At the DFT-PBEsol level, Al3NiPt in P2_1/m shows an average DOS within approximately ±0.4 eV of the Fermi level of 0.231 states/eV per atom.
According to PET-MAD-S 1.6 (machine-learned potential), MoTi4N4 in I4/m has a softest optical mode frequency at q = 0 (negative if unstable) of 150.7 1/cm.